First-principles data

Formula; Space group; System; Theory; Remark; Result
the gas-phase dissociative electron attachment e⁻ + AsO2I → AsOI⁻ + O; -; -; r2SCAN-D4//ωB97X-D3(BJ); not checked against measurements; 0 K thermochemical threshold energy 1.10 eV
HfZrO4; Pc; Co on Hf's site, net spin 5 μB at charge 0 and 4 μB at charge -1; r2SCAN; "the same atoms are lower as another defect; the spin is unsure; such energies were too low in their lab check"; vertical photoluminescence energy for electron capture at charge 0 3.18 eV
orthorhombic zirconium monosilicide (ZrSi); #63; Si–vacancy pair on the Zr sublattice; PBEsol + transition-state theory with r2SCAN vibrations; "the same calculation in r2SCAN missed its lab check on diffusion in compounds; a lower path may exist"; log10(D_defect,c / cm² s⁻¹) at 300 °C -26.2
amorphous In-Ga-Zn-O (In:Ga:Zn = 1:3:6); -; "O atom (of a hydroxyl; neighbours Ga at 1.99 Å (which has 4 O), Zn at 2.03 Å (4 O), Zn at 2.15 Å (4 O); H at 0.969 Å; 0.97 Å from the defect) at interstitial H (charge +1; as a hydroxyl; nearest metals Ga at 2.4 Å, Zn at 2.4 Å, Zn at 2.6 Å, Ga at 3.2 Å and Zn at 3.4 Å)"; r2SCAN with half a core hole; "such values missed their lab check; a learned potential made the glass"; "O K-edge absorption onset shift relative to the same atom without the defect 2.17 eV; centre-of-gravity shift of the O K-edge absorption spectrum with respect to the same atom in the defect-free cell 1.20 eV"
oxygen vacancy in amorphous gallium–zinc oxide (Ga:Zn atomic ratio 5:1); -; averaged over samples, EF at the CBM, relative to ½O2; HSE06; "a learned potential made the glass; not checked against measurements"; "defect formation energy at the lowest-energy site, q = +2 3.47 eV; defect formation energy at the lowest-energy site, q = 0 2.75 eV"
H–Si(100)(2×1) with one Si–H bond per dimer atom; -; "band of the bend of CH bonded to two C and Hf (mixed with the rock of CH3 bonded to N; the 3rd highest in wavenumber of 6 such; 2 modes per cell) at the reacting site after the step Si-H* + HfCp(NMe2)3 → Si-Hf(C5H5)(NMe2)2* + HNMe2, A_cell = 1.2 nm²"; r2SCAN+rVV10; the product may have lower forms; "min. harmonic freq. in the band 1075 cm⁻¹; harmonic frequency ω of the band's highest-frequency mode 1083 cm⁻¹"
amorphous Ga2O3; -; "O atom (bonded to 3 Ga; 2.86 Å from the defect) at interstitial H (charge -1; as H on metal; nearest metals Ga at 1.5 Å, Ga at 2.9 Å, Ga at 2.9 Å, Ga at 3.0 Å and Ga at 3.0 Å)"; r2SCAN; "not checked against measurements; a learned potential made the glass; usually not the lowest form at this charge; includes a lasting rearrangement of the glass; without the cell's charged background, about 0.2 eV higher per unit of positive charge; with the core hole its sign may differ"; "initial-state O 1s core-level binding energy shift relative to the O average in the defect-free film -0.22 eV; O 1s binding energy shift without final-state effects, relative to the same atom in the absence of the defect 0.10 eV"
anatase (titanium dioxide); -; substitutional copper on the titanium site, charge -1, spin 1, about D2d symmetry, nucleus: O with 2 Ti at 1.88 to 1.94 Å and 1 Cu at 1.96 Å, 1.96 Å from the atom with the most spin, mean of 4 alike; HSE06; -; "a_iso(¹⁷O) -34.9 MHz; A_dip(¹⁷O) (A∥ = A_iso + 2A_dip) -10.0 MHz; e²qQ/h for ¹⁷O -3.45 MHz; quadrupole asymmetry parameter 0.23; Voronoi spin population of the atom 0.116 electrons; l = 0 projected spin population in the atom's PAW sphere 0.009 electrons"
tetragonal (P42/nmc) HfO2:Pr with Pr at a cation-site fraction of 6.25% and compensating V_O at an O-site fraction of 1.56%; -; no applied stress, one SQS realization with cell contents Hf30Pr2O63; HSE06; "not checked against measurements; the tetragonal cell is distorted, and is tetragonal only on average; 4f levels left out"; calculated band gap Eg (counting any defect levels) 5.90 eV
Rh + W system (two neutral atoms in free space); -; for the lowest-energy unrestricted determinant found; scalar-relativistic r2SCAN; -; "⟨S²⟩ at 1.5 Å 3.77; ⟨S²⟩ at 1.6 Å 3.78; ⟨S²⟩ at 1.8 Å 3.79; ⟨S²⟩ at 2 Å 3.80"
tetragonal niobium arsenide (NbAs); #109; isolated [100] nanowire with a diameter of 0.44 nm, made, 3 atoms per unit cell, composition NbAs2, T = 300 K, transport along the wire axis; PBEsol on rescaled r2SCAN geometries; "not checked against measurements; very sensitive to the Fermi level"; "G_ball 1.24 G₀; ballistic Landauer conductance per cross-sectional area G/A 0.639 ×10¹⁵ S/m²; ballistic G/A as a fraction of the bulk value 11.8; σ/σ_bulk (same constant τ) 9.13; majority-spin ballistic conductance fraction G_maj/(G_maj + G_min) 97 %"
dissociation of adsorbed (CH3)3CNH2 into adsorbed (CH3)3CNH and H on Mo/Si-terminated tetragonal MoSi2(110); -; -; rev-vdW-DF2; -; "N–H distance in the transition state, breaking bond 1.50 Å; magnitude of the imaginary frequency at the transition state in the rigid-slab approximation 1251 cm⁻¹; net Bader charge of the adsorbate at the transition state -0.55 e; zero-point energy contribution to the forward activation barrier -0.24 eV"
interstitially incorporated Ga in amorphous AlN; -; averaged over cells with only the lowest-energy site of each counted; DD-PBE0 on r2SCAN geometries; "not checked against measurements; a learned potential made the glass; charge or spin leaves the guest in some cells"; transition level ε(+/0) measured from the VBM 3.14 eV
gas-phase reaction Pd(dmap)2 + H2O → Pd(OH)(dmap) + Hdmap; -; dmap: 1-dimethylamino-2-propoxo; PBE0-D3(BJ); not checked against measurements; "298 K reaction enthalpy 165.5 kJ mol⁻¹; entropy of reaction at 298 K and 1 bar 73 J/(mol K)"
Ge/θ-TaN(0001) (single adatom, clean Ta-terminated surface); -; -; rev-vdW-DF2; not checked against measurements; adsorption energy referenced to the isolated gas-phase atom (negative if bound) -4.977 eV
AlN(10-10) fully covered by NH2 on the top Al sites and H on the top N sites, one per site; -; "reaction N-AlMe(OiPr)* + NH3 → N-Al(NH2)(OiPr)* + CH4 (co-reactant's ligand exchange; following N-H* + AlMe2(OiPr) → N-AlMe(OiPr)* + CH4; the grafted Al is bonded to one N and one NH2 of the surface), lateral cell area of 0.93 nm²"; transition-state theory on ωB97M-V//r2SCAN+rVV10; "r2SCAN+rVV10 missed its lab check on barriers; a lower path may exist"; "log10(rate/s⁻¹) per free site from the gas at 1 Torr, 100 °C -22.0; log10(rate/s⁻¹) per free site from the gas at 1 Torr, 200 °C -16.6; log10(rate/s⁻¹) per free site from the gas at 1 Torr, 300 °C -13.0; log10(rate/s⁻¹) per free site from the gas at 1 Torr, 400 °C -10.5; common logarithm of the rate constant in s⁻¹ for the adsorbed reactant to cross the barrier at 100 °C -16.7; common logarithm of the rate constant in s⁻¹ for the adsorbed reactant to cross the barrier at 200 °C -10.4"
Pca2_1 HfO2:(Gd,Si) with 6.25% Gd and 3.12% Si on the cation sublattice and 1.56% charge-compensating V_O on the O sublattice; -; no applied stress, one SQS realization with cell contents Hf29Gd2SiO63; r2SCAN; not checked against measurements; "lattice parameter a 5.261 Å; lattice constant b 5.056 Å; c-axis length 5.087 Å"
Si at the coincidence interface of Cu(111) with Ti-terminated TiN(111); -; one solute atom per 0.66 nm², matched at 4:3 surface cells, rotated by 30°, TiN strained by -2.4% and -2.4%; PBEsol; "the same calculation in r2SCAN missed its lab check; an idealized interface, with no sites tried inside the TiN; the conductor would break within itself first"; Rice-Wang strengthening energy per solute atom (positive = strengthening, negative = embrittling), solute remaining on the Cu surface 0.16 eV
the gas-phase dissociation GeMe2(OMe) → GeMe2 + OCH3; -; -; PBE0-D3(BJ)//ωB97X-D3(BJ); "not checked against measurements; a structure keeps a stray imaginary mode"; energy required to break the bond at T = 0 K 2.61 eV
amorphous indium gallium oxide with an atomic In:Ga ratio of 1:2; -; "Ga atom (bonded to 4 O; to 5 O without the defect; 3.53 Å from the defect) at an O vacancy (charge 0; the missing O was bonded to 1 In and 2 Ga; nearest metals Ga at 1.6 Å, Ga at 1.8 Å, In at 2.2 Å, Ga at 3.2 Å and Ga at 3.5 Å)"; LAK on r2SCAN geometries; "such values missed their lab check; a learned potential made the glass"; ⁷¹Ga quadrupolar coupling constant C_Q -27.3 MHz
gas-phase ion-pair formation e⁻ + Ru(CO)(CNMe) → Ru(CO)⁺ + CNMe⁻ (as loosely held pieces) + e⁻; -; CNMe: methyl isocyanide; PBE0-D3(BJ)//ωB97X-D3(BJ); "not checked against measurements; a ground state's spin is unsure"; 0 K thermochemical threshold energy 9.75 eV
Si-Si cleavage reaction between F⁻(aq) and the Si(SiH3)F2-SiH3 cluster model of silicon; -; plus 3 explicit H2O, etchant conc. 1 M, proceeding associatively; r2SCAN-D4/SMD//B3LYP-D4; this method missed its lab check; "ΔG‡ at 25 °C (maximum rise in G from the reactants or any prior minimum) 54.7 kJ mol⁻¹; base-10 logarithm of the per-bond Eyring rate in s⁻¹ at 25 °C and an etchant concentration of 1 mol L⁻¹ 3.2"
P + Hg system (two neutral atoms in free space); -; lowest-energy state found, with respect to the isolated atoms; scalar-relativistic LDA; not checked against measurements; "pair potential V(r) at r = 1.2 Å 54.31 eV; pair potential V(r) at r = 1.3 Å 34.88 eV; pair potential V(r) at r = 1.4 Å 22.28 eV; pair potential V(r) at r = 1.5 Å 14.00 eV; pair potential V(r) at r = 1.6 Å 8.556 eV; pair potential V(r) at r = 1.8 Å 2.720 eV"
the gas-phase reaction Al(EtCp)I2 → Al(cyclo[C(CH2)CHCHCHCH])I2 + CH3; -; -; RPBE//PBE0-D3(BJ); not checked against measurements; ΔHr(T = 298 K) 269.6 kJ mol⁻¹
aqueous cleavage of the Si-Si bond of Si(SiH3)(CH3)(OH)-SiH3 (a cluster model of silicon with carbon) by water; -; direct mechanism in pure water, no adduct, 3 extra explicit H2O; DLPNO-CCSD(T)/CBS//B3LYP-D4 plus ωB97M-V/SMD solvation; "this method missed its lab check; the change with temperature is unreliable"; "base-10 logarithm of the per-bond Eyring rate (s⁻¹) in neat water at 80 °C -6.4; base-10 logarithm of the per-bond Eyring rate (s⁻¹) in neat water at 160 °C -4.4"
ruthenium (0001) surface with a quarter monolayer of oxygen adsorbed at hcp sites in a (2×2) pattern; -; reaction Pt(MeCp)Me3 → Pt(MeCp)Me2* + Me* (dissociative adsorption), lateral cell area of 1.01 nm²; RPBE//r2SCAN+rVV10; "r2SCAN+rVV10 missed its lab check on barriers; a higher saddle may lie on the way"; "transition-state energy relative to the adsorbed state 1.39 eV; ETS relative to separated reactants 1.74 eV; reverse reaction barrier 0.48 eV; energetic span of the reaction path (largest rise from any state to a later one) 1.74 eV"
gas-phase dissociative electron attachment e⁻ + AlH2Ph → AlHPh + H⁻; -; -; CCSD(T)//ωB97X-D3(BJ); not checked against measurements; 0 K thermochemical threshold energy 2.92 eV
H + Ar system (two neutral atoms in free space); -; lowest electronic state found, head-on collision, vs. center-of-mass energy; scalar-relativistic LDA; not checked against measurements; "apsis of the collision at 1 eV 1.550 Å; apsis of the collision at 3 eV 1.211 Å; apsis of the collision at 10 eV 0.881 Å; apsis of the collision at 30 eV 0.652 Å; apsis of the collision at 100 eV 0.4345 Å; apsis of the collision at 300 eV 0.256 Å"
diamond-cubic germanium; -; pair made of a substitutional sulfur impurity and oxygen in an interstitial position, at the experimental lattice parameters, charge state 0; r2SCAN; "such values missed their lab check; one k-point can split like atoms by about 0.3 eV"; "ΔEB(Ge 2p) relative to the perfect crystal (initial state, mean of 2 atoms 3.7 Å from the defect centre) 0.15 eV; initial-state Ge 2p core-level binding energy shift relative to the pristine crystal for an atom 3.8 Å from the defect center 0.03 eV; initial-state Ge 2p core-level binding energy shift relative to the pristine crystal for an atom 4.0 Å from the defect center -0.29 eV; initial-state Ge 2p core-level binding energy shift relative to the pristine crystal for an atom 4.2 Å from the defect center -0.14 eV; initial-state Ge 2p core-level binding energy shift relative to the pristine crystal for an atom 4.3 Å from the defect center -0.01 eV; initial-state Ge 2p core-level binding energy shift relative to the pristine crystal for an atom 4.4 Å from the defect center -0.28 eV"
clean W(110); -; "HfI4 adsorbed on a full inhibitor layer of bis(dimethylamino)dimethylsilane (bound by SiMe2(NMe2)2 → SiC4H12N* + C2H6N*; 1.3 per nm²), slab cell with a surface area of 1.48 nm²"; transition-state theory on r2SCAN+rVV10; "not checked against measurements; it binds more strongly between the inhibitors; with estimated vibrations"; log10(k_des/s⁻¹) for molecular desorption at 150 °C 12.2
gas-phase dissociation BEtCl2 → BEtCl + Cl; -; -; PBE0-D3(BJ)//ωB97X-D3(BJ); not checked against measurements; energy required to break the bond at T = 0 K 5.15 eV
3R-molybdenum disulfide; #160; substitutional chromium on the molybdenum site; DD-RSH-CAM; -; "minimum Cr–S interatomic distance in charge state 0 2.36 Å; distance of the Cr atom from the lattice site, charge 0 0.00 Å; minimum Cr–S interatomic distance in charge state -1 2.35 Å; distance of the Cr atom from the lattice site, charge -1 0.11 Å; minimum Cr–S interatomic distance in charge state -2 2.35 Å; distance of the Cr atom from the lattice site, charge -2 0.12 Å"